Formula  Space group  Case  measured  Method  Remark  Result
La3O4At  P4/mmm  -  -  PET-MAD-S 1.6 (machine-learned potential)  -  incompressibility 50 GPa
TiSe  P63/mmc  -0.5% uniaxial strain along [0001]  -  LDA (VWN)  -  calculated band-gap energy 0.00 eV
FeCo2Mg4  I4/mmm, tetragonal  -  -  MACE-MPA-0 (machine-learned potential)  -  C44 50.71 GPa; ν_VRH 0.303; isotropic aggregate VP 5.242 km s⁻¹; transverse sound velocity vt of the polycrystalline aggregate 2.785 km s⁻¹; ΘD (elastic) 363.4 K
Ni5Au  P4/mmm, tetragonal  -  -  HSE  doubtful; without LO-TO splitting  highest Γ-point phonon frequency 463 cm⁻¹
YAlSi  P-6m2, hexagonal  -  -  r²SCAN  doubtful  Drude plasma frequency for light polarized in the basal plane 2.106 eV; c-axis Drude plasma frequency 1.933 eV; c-axis resistivity–mean free path product 71.05 10⁻¹⁶ Ω m²
LaCoAl5  P4/mmm, tetragonal  at 1.5 GPa  -  N12-SX  -  calculated band-gap energy 0.00 eV
BaIrF6  R-3m  +1.5% biaxial strain in the (11-20) plane  -  SevenNet-l3i5 (machine-learned potential)  -  total energy per atom referenced to zero strain 1.656 meV per atom; average in-plane stress (tensile positive) 1.065 GPa
SnGe3Si6  I-4m2, tetragonal  -  -  GGA-PBEsol  -  C33 131.7 GPa; C44 62.88 GPa; ν_VRH 0.227; theoretical Vickers hardness (Hv, empirical model) 7.942 GPa; isotropic aggregate VP 6.256 km s⁻¹; transverse sound velocity vt of the polycrystalline aggregate 3.717 km s⁻¹
Ba4N2HCl  R-3m, rhombohedral  -  -  HSE  without LO-TO splitting  highest Γ-point phonon frequency 733 cm⁻¹
Ga5P3Se3  Pmm2, orthorhombic  -  -  HSEsol  -  ΘD (elastic) 332.9 K
Ag2POF5  Imm2  on the lattice of Ag2AsOF5  -  evGW0@r2SCAN  -  calculated smallest direct gap 5.613 eV
W2SSe3  P-1, triclinic  -  -  r2SCAN+rVV10  -  mass density 8.366 g/cm³; average nearest-neighbor distance 2.477 Å; unit-cell edge length a 6.524 Å; length of lattice vector b 6.731 Å; c 6.951 Å; average of the 6 shortest interatomic distances from the W site 2.537 Å
BaLaTeS  C2/m, monoclinic  -  -  r2SCAN+SOC  -  DOS within ~0.4 eV of EF 0.481 states/eV per atom; formation energy referenced to the R-3m phases of BaLaTe2 and BaLaS2 56.59 meV per atom
RhAl3S6  R-3, rhombohedral  -  -  MVS  -  conduction-band effective mass 0.76 m0
Y3BiO2S4  Cm  -  -  LDA  -  mh* (harmonic average over directions) 1.079 m0
beta-molybdenum digermanide  -  -0.8% uniaxial strain along [001]  unstrained MoGe2 (phase not stated): band gap = 0 eV (metallic, no gap)  r2SCAN+D3(BJ)  -  calculated band-gap energy 0.00 eV
AsTeS2  P1, triclinic  -  -  optB86b-vdW  doubtful  mh* (harmonic average over directions) 0.383 m0
costibite CoSbS  Pmn21  -  -  r²SCAN  -  formation energy per atom -0.38 eV atom⁻¹
CaB2HfO6  R-3c, rhombohedral  -2.4% biaxial strain in the (0001) plane  -  r²SCAN  -  atomic volume 11.1 Å³/atom
lithium hydroselenide  Amm2, orthorhombic  -  -  HSE  -  calculated band-gap energy 2.77 eV
Zn2Pt5Cu  I4/mmm, tetragonal  on the lattice of Mg2Pt5Cu  -  r²SCAN  -  phonon resistivity ρph perpendicular to c at T = 300 K 13.02 micro-ohm cm; c-axis ρe-ph at 300 K 13.96 micro-ohm cm; EPC constant λ 0.420; mean free path of electrons at 300 K 8.166 nm
hexagonal MnCoGe  P63/mmc  +1.5% uniaxial strain along [11-20]  unstrained MnCoGe (Ni2In type, P63/mmc): saturation moment per atom = 0.9 μB  r²SCAN  -  magnetic moment 1.45 μB per atom
OsAs4  C2221, orthorhombic  -  -  PET-OMat-S (machine-learned potential)  without LO-TO splitting  highest Γ-point phonon frequency 283 cm⁻¹
orthorhombic copper germanium selenide  -  -  -  rev-vdW-DF2  -  DOS within ~0.2 eV of EF 0.196 states/eV per atom